rev-vdW-DF2 run on reaction Pt(CH3C(O)CHC(CH2)O)(acac)* → Pt(acac)* + CH3C(O)CHC(CH2)O* on Si-terminated PtSi(011) (axes b < a < c), acac: acetylacetonate finished: abs(ν_imag) at the TS, rigid slab = 29 cm^-1
HSE06 on r2SCAN+rVV10 geometries run on tetragonal polymorph of ZrO2 (P42/nmc) with cerium replacing 12.5% of the host cations, on a (001) polar-phase template at -2% epitaxial strain, in its own energetically favored orientation, one Zr28Ce4O64 quasirandom configuration (remark: the same calculation in r2SCAN+rVV10 missed its lab check) finished: total energy difference with respect to the Pca2_1 ferroelectric film = 1.3 meV per formula unit
RPBE on rescaled r2SCAN geometries run on cubic cobalt silicide CoSi (#198), free-standing 1.1 nm thick (100) film, 20 atomic layers, both surfaces ending in Co/Si, truncated 0.87 Å above the next Co/Si layer, ordered top-side N adsorbate layer, 5.2 × 10¹⁴ atoms/cm² (remark: functionals differ widely on its moments) finished: maximum atomic magnetic moment = 0.49 μ_B, minimum local magnetic moment (negative if antiparallel to the largest) = -0.01 μ_B, sum of local magnetic moments per 21-atom cell = 1.53 μ_B
r²SCAN run on Si-terminated CoSi2(111)/N-terminated TaN(0001) (WC type) coincidence interface with Ta on the Co site, one solute atom per 0.86 nm², with TaN strained -2.2% and -2.2% to fit a 7:12 surface-cell match at 10.9° rotation (remark: not checked against measurements; an idealized interface, with no sites tried inside the TaN; may depend strongly on the coverage; a lower structure may exist; the clean interface may be only metastable; the solute relaxes over 1 Å off that site) finished: segregation energy from its most stable form, off the lattice sites beside an empty Co site, in bulk CoSi2 (negative if bound) (most stable site) = -3.31 eV
HSE06 run on α-Al2O3, point defect Ni(Al), charge 0, spin 1/2, about C1 symmetry, nucleus: O with 1 Ni at 1.87 Å and 3 Al at 1.87 to 2.00 Å, 1.87 Å from the atom with the most spin finished: oxygen-17 hyperfine interaction tensor eigenvalue closest to zero = -3.77 MHz, principal component of A(¹⁷O) with the second-largest magnitude = -3.97 MHz, ¹⁷O A-tensor eigenvalue of largest magnitude = 12.2 MHz, core correction A_1c to the ¹⁷O Fermi-contact hyperfine coupling = -5.73 MHz
ωB97X-D3(BJ) run on an intermediate of the gas-phase ligand exchange Pt(CH2CHCH2)2 + SiCl(CH3)3 → Pt(CH2CHCH2)Cl + Si(CH2CHCH2)(CH3)3, singlet, whose only reacting bonds are the old Pt-C and the new Pt-Cl finished: S_rel (298 K, 1 bar, separated reactants as zero) = -161.5 J/(mol K), d(Pt–Si) of the additional bond between the reactants = 2.32 Å, Mayer bond index of the additional Pt–Si bond joining the two reactants = 0.80, Σq_Hirshfeld (atoms of reactant 1) = 0.29 e
HSE06 run on zinc-blende Si0.5Ge0.5, point defect Ag(Si), ordered alloy, spin-1 center in the -1 charge state, nearly C_3v symmetric (remark: the ground state is unsure) finished: N↑ − N↓ summed over all Ag atoms = 0.29 electrons, N↑ − N↓ summed over all Ge atoms = 1.20 electrons, N↑ − N↓ summed over all Si atoms = 0.51 electrons
harmonic transition-state theory on r2SCAN+rVV10//rev-vdW-DF2 run on hydrogen transfer to the surface (SiH3CH3* → SiH2CH3* + H*) on Si-terminated C54-TiSi2(111) with an initial Cl adatom density of 10.3 nm⁻², supercell area of 1.36 nm² (remark: the same calculation in rev-vdW-DF2 missed its lab check on clean surfaces' barriers; the surface itself rearranges; the layer rearranges into a lower form than its reference; the layer has a lower arrangement that the search missed; the barrier may be too high, as the path starts above the reactants' lowest state; counts from the reactant's rearranged layer; the top may be too high, as its layer is in a higher form than the reactant's; may include a further rebuilding of the surface) finished: lg(k_fwd/s⁻¹) at 200 °C = -5.6, lg(k_fwd/s⁻¹) at 300 °C = -2.7, lg(k_fwd/s⁻¹) at 400 °C = -0.7